DFT results

crystal  symmetry  case  theory  remark  result
IGZO  No. 10  Mg-vacancy pair (Mg<sub>Zn</sub>–V<sub>Zn</sub>), Ga and Zn ordered in rows, charge -1, spin 1/2, about C1 symmetry, nucleus: O with 1 Ga at 1.89 Å and 1 Zn at 1.99 Å, with the most spin  DD-PBE0 on HSE06 geometries  this charge is never the stable one  a<sub>iso</sub>(¹⁷O) -47.2 MHz; uniaxial hyperfine constant b of the oxygen-17 nucleus (A∥ = a + 2b) -127 MHz; electric quadrupole interaction constant eQV_zz/h of O-17 -13.8 MHz; Voronoi atomic spin population ρ 0.853 electrons
α-quartz SiO2  P3221  Au on Si's site, charge +1, spin 1, about C1 symmetry, nucleus: O with 1 Si at 1.67 Å and 1 Au at 1.89 Å, 1.89 Å from the atom with the most spin, mean of 2 alike  PBEsol on HSE06 geometries  -  a<sub>iso</sub>(¹⁷O) -4.05 MHz; uniaxial hyperfine constant b of the oxygen-17 nucleus (A∥ = a + 2b) -23.2 MHz; electric quadrupole interaction constant eQV_zz/h of O-17 -7.18 MHz; Voronoi atomic spin population ρ 0.299 electrons
monoclinic hafnium oxide  No. 14  F-F pair (F<sub>O</sub>–F<sub>i</sub>), charge +1, spin 1/2, on the O site with 3 Hf at a mean 2.08 Å, about C1 symmetry, nucleus: O with 3 Hf at 2.07 to 2.16 Å and 1 O at 2.22 Å, 2.22 Å from the atom with the most spin  HSE  a lower, rearranged state exists  a<sub>iso</sub>(¹⁷O) -56.4 MHz; uniaxial hyperfine constant b of the oxygen-17 nucleus (A∥ = a + 2b) -36.0 MHz; electric quadrupole interaction constant eQV_zz/h of O-17 -3.15 MHz; EFG asymmetry (V<sub>xx</sub> − V<sub>yy</sub>)/V<sub>zz</sub> 0.63; Voronoi atomic spin population ρ 0.213 electrons; s contribution to the site's PAW-sphere spin magnetisation 0.008 electrons
alpha-alumina  No. 167  La incorporated on the Al sublattice (La<sub>Al</sub>), charge +2, spin 1, about C1 symmetry, nucleus: O with 3 Al at 1.87 to 1.95 Å, 1 O at 2.12 Å and 1 La at 2.22 Å, 2.12 Å from the atom with the most spin  PBEsol on HSE06 geometries  -  a<sub>iso</sub>(¹⁷O) -22.8 MHz; uniaxial hyperfine constant b of the oxygen-17 nucleus (A∥ = a + 2b) -23.7 MHz; electric quadrupole interaction constant eQV_zz/h of O-17 -3.56 MHz; Voronoi atomic spin population ρ 0.291 electrons